Calculated properties

crystal & space group & theory & result \\
\hline
BaAu$_{2}$Si & Pm, #6 & r2SCAN & states at the Fermi level per eV per atom of its element (Ba 5d) 0.25; states at the Fermi level per eV per atom of its element (Au 5d) 0.047; states at the Fermi level per eV per atom of its element (Si 3p) 0.32 \\
quadruple perovskite SrCu3Fe4O12 & Im-3 & r2SCAN+U & states at the Fermi level per eV per atom of its element (Sr 4d) 0.013; states at the Fermi level per eV per atom of its element (Cu 3d) 0.14; states at the Fermi level per eV per atom of its element (Fe 3d) 0.20; states at the Fermi level per eV per atom of its element (O 2p) 0.23 \\
In$_{9}$SnTe$_{6}$ & I4/m, #87 & r2SCAN+rVV10 & states at the Fermi level per eV per atom of its element (In 5s) 0.14; states at the Fermi level per eV per atom of its element (In 5p) 0.097; states at the Fermi level per eV per atom of its element (Sn 5s) 0.21; states at the Fermi level per eV per atom of its element (Sn 5p) 0.16; states at the Fermi level per eV per atom of its element (Te 5s) 0.024; states at the Fermi level per eV per atom of its element (Te 5p) 0.29 \\
Ca$_{2}$Au$_{3}$Al$_{5}$ & Cmc2$_{1}$, #36 & r2SCAN & states at the Fermi level per eV per atom of its element (Ca 3d) 0.38; states at the Fermi level per eV per atom of its element (Au 5d) 0.068; states at the Fermi level per eV per atom of its element (Al 3p) 0.36 \\
Co$_{2}$MnAl & P4/mmm, #123 & r2SCAN & states at the Fermi level per eV per atom of its element (Co 3d) 0.50; states at the Fermi level per eV per atom of its element (Mn 3d) 0.35; states at the Fermi level per eV per atom of its element (Al 3p) 0.13 \\
Zr$_{2}$RhGa & P2$_{1}$/m, #11 & r2SCAN & states at the Fermi level per eV per atom of its element (Zr 4d) 1.08; states at the Fermi level per eV per atom of its element (Rh 4d) 0.43; states at the Fermi level per eV per atom of its element (Ga 4s) 0.031; states at the Fermi level per eV per atom of its element (Ga 4p) 0.42 \\
CaY$_{2}$Cu$_{2}$AgIn$_{3}$ & Amm2, #38 & r2SCAN & states at the Fermi level per eV per atom of its element (Ca 3d) 0.50; states at the Fermi level per eV per atom of its element (Y 4d) 0.88; states at the Fermi level per eV per atom of its element (Cu 3d) 0.085; states at the Fermi level per eV per atom of its element (Ag 4d) 0.049; states at the Fermi level per eV per atom of its element (In 5s) 0.035; states at the Fermi level per eV per atom of its element (In 5p) 0.48 \\
LiRh3Sn5 & Pbcm & r2SCAN & states at the Fermi level per eV per atom of its element (Rh 4d) 0.33; states at the Fermi level per eV per atom of its element (Sn 5s) 0.038; states at the Fermi level per eV per atom of its element (Sn 5p) 0.24 \\
Sr$_{2}$AgO$_{2}$F$_{2}$ & I4/mmm, #139 & r2SCAN & states at the Fermi level per eV per atom of its element (Ag 4d) 0.21; states at the Fermi level per eV per atom of its element (Sr 4d) 0.003; states at the Fermi level per eV per atom of its element (O 2p) 0.13; states at the Fermi level per eV per atom of its element (F 2p) 0.00 \\
NbCoGa & P63/mmc & r2SCAN & states at the Fermi level per eV per atom of its element (Nb 4d) 0.74; states at the Fermi level per eV per atom of its element (Co 3d) 0.67; states at the Fermi level per eV per atom of its element (Ga 4s) 0.017; states at the Fermi level per eV per atom of its element (Ga 4p) 0.24 \\
Y6TeS12 & R-3 & r2SCAN & states at the Fermi level per eV per atom of its element (Y 4d) 0.031; states at the Fermi level per eV per atom of its element (Te 5s) 0.017; states at the Fermi level per eV per atom of its element (Te 5p) 0.005; states at the Fermi level per eV per atom of its element (S 3p) 0.21 \\
ScIrGa$_{2}$ & Cmcm, #63 & r2SCAN & states at the Fermi level per eV per atom of its element (Sc 3d) 0.78; states at the Fermi level per eV per atom of its element (Ir 5d) 0.49; states at the Fermi level per eV per atom of its element (Ga 4s) 0.034; states at the Fermi level per eV per atom of its element (Ga 4p) 0.36 \\
PdIn4 & P4/mmm & r2SCAN & states at the Fermi level per eV per atom of its element (Pd 4d) 0.17; states at the Fermi level per eV per atom of its element (In 5s) 0.068; states at the Fermi level per eV per atom of its element (In 5p) 0.39 \\
Nb$_{7}$Pt & R$\bar{3}$m, #166 & r2SCAN & states at the Fermi level per eV per atom of its element (Nb 4d) 0.53; states at the Fermi level per eV per atom of its element (Pt 5d) 0.21 \\
Nb$_{2}$Pd$_{2}$Pt & Immm, #71 & r2SCAN & states at the Fermi level per eV per atom of its element (Nb 4d) 1.00; states at the Fermi level per eV per atom of its element (Pd 4d) 0.27; states at the Fermi level per eV per atom of its element (Pt 5d) 0.30 \\
Pr2Cr3Co14 & R-3m & r2SCAN & states at the Fermi level per eV per atom of its element (Pr 5d) 0.47; states at the Fermi level per eV per atom of its element (Cr 3d) 1.18; states at the Fermi level per eV per atom of its element (Co 3d) 1.00 \\
BaCaCu$_{2}$Ga$_{2}$ & P$\bar{3}$m1, #164 & r2SCAN & states at the Fermi level per eV per atom of its element (Ba 5d) 0.59; states at the Fermi level per eV per atom of its element (Ca 3d) 0.46; states at the Fermi level per eV per atom of its element (Cu 3d) 0.12; states at the Fermi level per eV per atom of its element (Ga 4s) 0.031; states at the Fermi level per eV per atom of its element (Ga 4p) 1.14 \\
Ca3Ag2Ga9 & Immm & r2SCAN & states at the Fermi level per eV per atom of its element (Ca 3d) 0.17; states at the Fermi level per eV per atom of its element (Ag 4d) 0.037; states at the Fermi level per eV per atom of its element (Ga 4s) 0.031; states at the Fermi level per eV per atom of its element (Ga 4p) 0.15 \\
La$_{3}$In$_{4}$Al$_{2}$ & C2/m, #12 & r2SCAN & states at the Fermi level per eV per atom of its element (La 5d) 0.78; states at the Fermi level per eV per atom of its element (La 4f) 0.074; states at the Fermi level per eV per atom of its element (In 5s) 0.030; states at the Fermi level per eV per atom of its element (In 5p) 0.22; states at the Fermi level per eV per atom of its element (Al 3p) 0.21 \\
SrCaIr$_{2}$Si$_{2}$ & P4mm, #99 & r2SCAN & states at the Fermi level per eV per atom of its element (Sr 4d) 0.71; states at the Fermi level per eV per atom of its element (Ca 3d) 0.51; states at the Fermi level per eV per atom of its element (Ir 5d) 0.27; states at the Fermi level per eV per atom of its element (Si 3p) 0.28 \\
CaNiCu$_{2}$Ga$_{4}$ & R$\bar{3}$m, #166 & r2SCAN & states at the Fermi level per eV per atom of its element (Ca 3d) 0.31; states at the Fermi level per eV per atom of its element (Ni 3d) 0.44; states at the Fermi level per eV per atom of its element (Cu 3d) 0.093; states at the Fermi level per eV per atom of its element (Ga 4s) 0.041; states at the Fermi level per eV per atom of its element (Ga 4p) 0.31 \\
Eu2SiN3 & Cmce & r2SCAN & states at the Fermi level per eV per atom of its element (Eu 5d) 0.077; states at the Fermi level per eV per atom of its element (Eu 4f) 2.48; states at the Fermi level per eV per atom of its element (Si 3p) 0.010; states at the Fermi level per eV per atom of its element (N 2p) 0.13 \\
Dy$_{5}$Pd$_{2}$In$_{4}$ & Pbam, #55 & r2SCAN & states at the Fermi level per eV per atom of its element (Dy 5d) 0.82; states at the Fermi level per eV per atom of its element (Pd 4d) 0.12; states at the Fermi level per eV per atom of its element (In 5s) 0.030; states at the Fermi level per eV per atom of its element (In 5p) 0.37 \\
TiCoNi2 & I4/mmm & r2SCAN & states at the Fermi level per eV per atom of its element (Ti 3d) 0.38; states at the Fermi level per eV per atom of its element (Co 3d) 0.35; states at the Fermi level per eV per atom of its element (Ni 3d) 0.24 \\